Computed values

- the gas-phase dissociative ionization e⁻ + Se(NH2)(OiPr) → Se(NH2)⁺ + OiPr + 2 e⁻: PBE0-D3(BJ)//ωB97X-D3(BJ) (remark: not checked against measurements) thermochemical threshold at 0 K 10.76 eV